First-principles data

compound & space group & functional & remark & magnetic moment [μB/atom] \\
\hline
AlGaCs2H4 & Pmma & DFT-r2SCAN & - & 0.00 \\
Be3Ni2Nb & P6/mmm & DFT-r2SCAN & - & 0.00 \\
VNi3P & P4/nmm & r2SCAN+rVV10 & the magnetic order is undecided & 0.23 \\
RhCaSr & Pnma & DFT-PBE & - & 0.00 \\